Task: estimate the transition-state theory on rev-vdW-DF2//r2SCAN+rVV10 result for the reaction [CHO2]* + MoO2Cl2 → Cl* + [CHO2]MoO2Cl* at a full inhibitor layer of HCOOH (bound by HCOOH → CHO2* + ½ H2; 5.6 per nm²) on TiN (100), bare (supercell area 1.78 nm², p$_{gas}$ = 10 Pa) (remark: not checked against measurements; from a constrained structure, not a true saddle; in the adsorbed product the ligand only bridges to the surface; the constraint may raise the top; with estimated vibrations).
Answer: log10 of the reverse rate constant in s⁻¹ (400 °C) 8.3

Q: What does DD-PBE0 on HSE06 geometries give for Cu substituting for Si (Cu$_\text{Si}$) in 4H-SiC (4H polytype, charge +1, spin 1, on the hexagonal site of Si, about C1 symmetry, nucleus: Si with 4 C at 1.88 to 1.89 Å, 1.88 Å from the atom with the most spin) (remark: the isotropic part lacks core polarization)?
A: The isotropic ²⁹Si hyperfine coupling a is 9.00 MHz and the axial ²⁹Si hyperfine coupling b (A∥ = a + 2b) is -0.32 MHz.

Task: estimate the HSE06 ΔSCF on r2SCAN geometries result for an In atom (with a share of the trapped electrons; neighbours O at 2.05, 2.15 and 2.28 Å; nearest metal In at 2.88 Å; 1.3 Å from the defect) at an O vacancy (charge 0; the missing O was bonded to 3 In; nearest metals In at 1.3 Å, In at 1.9 Å, In at 2.5 Å, In at 3.6 Å and In at 3.6 Å) in a-In–Ga–Zn–O with cation ratio In:Ga:Zn = 10:1:1 (remark: not checked against measurements; a learned potential made the glass; includes a lasting rearrangement of the glass).
Answer: core-level In 3d binding-energy shift (relative to its element's mean in the defect-free film) -0.18 eV

Q: What does ωB97M-V//ωB97X-D3(BJ) give for a reaction intermediate of IrCl(CO)$_{3}$(g) + SiH$_{4}$(g) → Ir(SiH$_{3}$)(CO)$_{3}$(g) + HCl(g) (singlet spin state, its reacting bonds limited to the old iridium–chlorine and the new iridium–silicon) (remark: not checked against measurements)?
A: The enthalpy at 298 K relative to the separated reactants is -60.3 kJ/mol.

Q: What does HSE06 (partly with r2SCAN force constants) + T-matrix and Boltzmann transport give for Mg substituting for Sn (Mg$_\text{Sn}$) in tetragonal rutile SnO$_{2}$ (direction-averaged, q = -2, n$_{def}$ = 1e20 cm⁻³, carrier-phonon scattering not included) (remark: the same calculation in r2SCAN missed its lab check on dopants that give free carriers; the defect's scattering is probably a little low)?
A: The lattice thermal conductivity at 300 K (free paths limited by boundaries to 20 nm) is 10.6 W/(m K), the lattice thermal conductivity at 300 K (free paths limited by boundaries to 100 nm) is 19.1 W/(m K) and the lattice thermal conductivity at 300 K (free paths limited by boundaries to 1000 nm) is 29.7 W/(m K).

Task: estimate the PW6B95-D3(BJ)//ωB97X-D3(BJ) result for the reactant complex of the gas-phase ligand exchange ScBr3 + SiH2Cl2 → ScBr2Cl + SiH2BrCl (singlet) (remark: not checked against measurements).
Answer: enthalpy at 298 K relative to the separated reactants -69.5 kJ/mol

Q: What does r2SCAN give for Br substituting for O (Br$_\text{O}$) in B-Ta$_{2}$O$_{5}$ (#15) (Wyckoff position 4e, coordinated by 2 Ta at 1.91 Å on average) (remark: this charge state isn't settled)?
A: The distance from the Br atom to its nearest neighbour, Ta (charge 0) is 2.49 Å and the displacement of the Br atom from the lattice site (charge 0) is 0.65 Å.

Task: estimate the r2SCAN result for a freestanding NW (wire axis ∥ [110], D = 0.8 nm) of W (#229) (14 atoms in one repeat length) (remark: not checked against measurements; magnetic here, unlike the bulk, perhaps spuriously).
Answer: excess energy over the bulk crystal (0 K) 1.966 eV/atom and excess energy per nominal surface area (0 K) 3.93 J/m²

Task: estimate the r2SCAN ΔSCF on r2SCAN+rVV10 geometries result for a surface Si atom (bonded to 3 Si, and to N of the adsorbate; 0.2 Å below the adsorbate-free surface's top heavy atom) beside the adsorbed product of the step HfCp(NMe2)3 → Hf(C5H5)(NMe2)2* + NMe2* on bare Si(100), with buckled dimers (p(2×2)) (coverage 0.85 per nm²) (remark: its lab check passed, but had no case like this; the product may have lower forms).
Answer: core-level Si 2p3/2 binding energy (from the vacuum level of the adsorbate-free surface, calibrated to one measured line) 104.51 eV, core-level Si 2p3/2 binding-energy shift (relative to the substrate's own line) 0.26 eV, initial-state part of the Si 2p3/2 shift (relative to the substrate's own line) 0.07 eV and final-state (screening) part of the Si 2p3/2 shift (relative to the substrate's own line) 0.19 eV

Task: estimate the r2SCAN on r2SCAN+rVV10 geometries result for an N atom (in H3N2; bonded to 2 H and N, and to Rh of the surface) of the adsorbed product of the step N2H4 → NHNH2* + H* (N2H4 dissociates at a bond to H) on adsorbate-free Rh(111) (adsorbed at an areal density of 1.01/nm²) (remark: the product may have lower forms).
Answer: Bader charge of N (ground state) -0.78 e, Bader charge of N (with the core hole, counting its charge) -0.97 e and adsorbate's gain of Bader electrons with the core hole (which overstates the charge transfer) 0.64

Q: What does a collision-limit estimate on ωB97M(2)//PBE0-D3(BJ) with Lindemann falloff give for the gas-phase reaction N(CH3)3 → N(CH3)2 + CH3 (remark: not checked against measurements)?
A: The log10 of an upper bound on the rate constant in s⁻¹ (300 °C, in 100 Pa of N2) is -10.7.

Q: What does r2SCAN+rVV10 give for the reaction Si-O + HF → Si-F + H-O of one molecule with one Si-O bond in methylated silica glass (SiCOH) with three Si atoms per methyl group (simulation cell Si$_{30}$C$_{10}$O$_{55}$H$_{30}$) (at one 1.63 Å bond picked for a low product, with the attacked Si bonded to 3 O and 1 C, and the leaving O to 2 Si at an angle of 151° to the bond, with the molecule beside it, before it reacts) (remark: the glass is a bond-switching model)?
A: The Bader charge of the attacked Si is 3.15 e, the Bader charge of the leaving O is -1.65 e, the Bader charge of the molecule's F is -0.80 e and the Bader charge of the transferred H is 0.75 e.

Q: What does LAK on r2SCAN geometries give for an In atom (bonded to 6 O; 3.96 Å from the defect) at an O vacancy (charge +2; the missing O was bonded to 1 In and 2 Ga; nearest metals Ga at 2.1 Å, In at 2.4 Å, Ga at 2.6 Å, In at 3.3 Å and In at 3.3 Å) in In-Ga-O in the amorphous phase (In:Ga at. ratio 2:1) (remark: such values missed their lab check, which had only other elements; a learned potential made the glass; the sign means little, as η is near 1)?
A: The quadrupole coupling C_Q of ¹¹⁵In is 107 MHz.

Q: What does r2SCAN-D4//PBE0-D3(BJ) give for the gas-phase reaction ZrEtCl3 → ZrCl3 + Et (remark: not checked against measurements)?
A: The bond dissociation enthalpy at 298 K is 257.8 kJ/mol.

Q: What does r2SCAN give for a junction of two fcc Ir(111) electrodes with 12.1 Cl atoms per nm² between them (order bottom → top, close-packed rows parallel, leads in twin relation) (remark: an idealized interface)?
A: The net Bader charge per area of the Cl is -4.6 e/nm².

Task: estimate the scalar-relativistic r2SCAN result for an isolated pair of neutral Cl and Tl atoms (lowest electronic state found, spin-unrestricted).
Answer: expectation value of S² (1.3 Å apart) 0.00, expectation value of S² (1.4 Å apart) 0.00, expectation value of S² (1.5 Å apart) 0.00, expectation value of S² (1.6 Å apart) 0.00, expectation value of S² (1.8 Å apart) 0.00 and expectation value of S² (2 Å apart) 0.00

Q: What does r2SCAN + T-matrix and Boltzmann transport give for Sn substituting for Ga (Sn$_\text{Ga}$) in β-Ga$_{2}$O$_{3}$ (#12) (octahedrally coordinated Ga site, q = +1, defect density 1e20 cm⁻³, without phonon-carrier scattering, orientation-averaged) (remark: this method missed its lab check on dopants that give free carriers; the defect's scattering is probably a little low)?
A: The lattice thermal conductivity at 300 K (free paths limited by boundaries to 20 nm) is 5.86 W/(m K), the lattice thermal conductivity at 300 K (free paths limited by boundaries to 100 nm) is 9.55 W/(m K) and the lattice thermal conductivity at 300 K (free paths limited by boundaries to 1000 nm) is 14.5 W/(m K).

Q: What does r2SCAN give for F substituting for O (F$_\text{O}$) in ordered Hf$_{0.5}$Zr$_{0.5}$O$_{2}$ (#7) (atomically ordered alloy, global-minimum geometry for each charge state q) (remark: not checked against measurements)?
A: The lowest principal value of the elastic dipole (positive if it expands the crystal) (charge +1, Fermi level at the valence band top) is -2.9 eV, the middle principal value of the elastic dipole (positive if it expands the crystal) (charge +1, Fermi level at the valence band top) is 1.4 eV and the highest principal value of the elastic dipole (positive if it expands the crystal) (charge +1, Fermi level at the valence band top) is 3.3 eV.

Q: What does r2SCAN-D4//ωB97X-D3(BJ) give for the gas-phase dissociation In(allyl)Me2 → InMe2 + allyl (remark: not checked against measurements)?
A: The bond dissociation energy at 0 K is 1.79 eV.

Task: estimate the r2SCAN+rVV10 result for a top In atom (originally bonded to 6 F) carrying 2 hfac (the surface has 2 F fewer) on InF$_{3}$ (01$\bar{1}$2) surface (1.17 nm² slab cell) (remark: a state may be metastable; crowded by its periodic images).
Answer: Bader charge of the In atom 2.23 e, total Bader charge of the ligands -1.40 e, outward displacement of the In atom 0.20 Å, length of the In atom's shortest bond to the surface 2.05 Å and number of the In atom's remaining bonds to the surface 4

Q: What does r2SCAN-D4//ωB97X-D3(BJ) give for the gas-phase dissociative ionization e⁻ + GaCl2Br → GaCl2⁺ + Br + 2 e⁻ (remark: not checked against measurements)?
A: The thermochemical threshold energy at 0 K is 11.81 eV.

Q: What does PBEsol give for Zr-substituted perovskite SrTiO$_{3}$ (1 Zr on Ti sites per 4 formula units) ((110) film, 0% epitaxial strain, P1 structure, pseudocubic cell with a ≤ b) (remark: not checked against measurements; for one orientation of the dopants; the cell is polar, so this may be a frozen ferroelectric's response; omits the quantum motion that keeps real SrTiO3 non-polar; includes local shifts around the defects)?
A: The ionic polarization from formal charges is 15.6 μC/cm².

Q: What does scalar-relativistic r2SCAN give for an isolated neutral He–Mo atom pair (lowest-lying electronic state obtained)?
A: The highest occupied orbital energy (0.7 Å apart) is -4.11 eV, the highest occupied orbital energy (0.8 Å apart) is -4.13 eV, the highest occupied orbital energy (0.9 Å apart) is -3.52 eV, the highest occupied orbital energy (1 Å apart) is -3.32 eV, the highest occupied orbital energy (1.1 Å apart) is -3.13 eV and the highest occupied orbital energy (1.2 Å apart) is -2.96 eV.

Task: estimate the ωB97X-D3(BJ) result for gaseous AlMe(OEt)⁺ (singlet, cation of: ethoxo(methyl)aluminium).
Answer: Al-C distance (center to ligand) 1.902 Å, Al-O distance 1.598 Å and C-Al-O angle 179 degrees

Q: What does HSE06 give for an O vacancy in amorphous InGaZnO4 (cooled at 3 K/ps) (168-atom sample no. 1) (remark: a learned potential made the glass; not checked against measurements; the highest saddle's energy is only estimated)?
A: The long-range migration barrier from the deepest site (charge +2) is 1.55 eV.

Q: What does RPBE on r2SCAN+rVV10 geometries give for single Au atom on free-standing monolayer 1H-MoSe$_{2}$ with a V_MoSe3 vacancy complex (one Mo and three neighbouring Se, cut from the upper face) (remark: not checked against measurements; leaving the opening costs more)?
A: The barrier to pass through the sheet from its deepest site is 0.53 eV.

Task: estimate the LDA on r2SCAN+rVV10 geometries result for Ti on the Hf sublattice at the 180° domain boundary on (100) in polar orthorhombic Hf$_{0.5}$Zr$_{0.5}$O$_{2}$ (Pca2_1, No. 29) (with the tetragonal pattern reversed and the polar layers in register, cations ordered in planes that alternate along c, charge 0, defect at (0, 0, 0) of the non-polar parent's cell, one defect per 51 Å² of wall) (remark: not checked against measurements).
Answer: size of its energy difference between the two domains 0.002 eV

Q: What does LAK give for Na$_{2}$CdSn (#194) (crystal structure from r2SCAN) (remark: its Fermi surface is small, so slight doping could change this greatly)?
A: The mean Fermi velocity is 3.49 ×10⁵ m/s.

Q: What does r2SCAN give for La substituting for Zr (La$_\text{Zr}$) in monoclinic ZrO$_{2}$ (in the q = -1 charge state) (remark: such values missed their lab check, which had only other elements)?
A: The initial-state Zr 3d binding-energy shift from the perfect crystal (one atom 3.4 Å from the defect's centre) is -0.30 eV, the initial-state Zr 3d binding-energy shift from the perfect crystal (mean over 2 atoms 3.5 Å from the defect's centre, the lower in value of 2 sorts there) is -0.25 eV, the initial-state Zr 3d binding-energy shift from the perfect crystal (mean over 2 atoms 3.5 Å from the defect's centre, the higher in value of 2 sorts there) is -0.15 eV, the initial-state Zr 3d binding-energy shift from the perfect crystal (mean over 2 atoms 3.6 Å from the defect's centre) is -0.18 eV and the initial-state Zr 3d binding-energy shift from the perfect crystal (one atom 4.0 Å from the defect's centre) is -0.30 eV.

Q: What does RPBE + dilute-defect thermodynamics give for Ni$_{5}$Al$_{3}$ (#65) (0.2 at.% Al excess, a < b) (remark: the same calculation in r2SCAN missed its lab check on diffusion in compounds; a lower form of the defect may exist)?
A: The effective activation energy at 300 °C of diffusion by the Ni antisite-vacancy pair, formation plus migration (along c) is 3.82 eV.

Task: estimate the r2SCAN+rVV10 result for iridium cluster (n = 3) on a bare alpha-phase MoO$_{3}$(010) substrate (prior to any reaction with the substrate) (remark: this method missed its lab check).
Answer: energy of the heaped or upright form less the flat-lying form 0.88 eV

Q: What does transition-state theory on r2SCAN+rVV10 give for the reaction Hf(NEtMe)4 → Hf(NEtMe)3* + NEtMe* (Hf(NEtMe)4 = tetrakis(ethylmethylamido)hafnium) at a full inhibitor layer of butanethiol (bound by BuSH → C4H9S* + ½ H2; 6.1 per nm²), less one molecule per cell, on bare Cu(111) (1.48 nm² cell, gas at 10 Pa) (remark: not checked against measurements; a surface atom is drawn up, over an unknown barrier; from a constrained structure, not a true saddle; the final products' energy is unknown; with estimated vibrations)?
A: The log10 of the net rate per site in s⁻¹, ignoring competing reactions (150 °C) is -44.7, the log10 of the net rate per site in s⁻¹, ignoring competing reactions (250 °C) is -37.3 and the log10 of the net rate per site in s⁻¹, ignoring competing reactions (350 °C) is -32.2.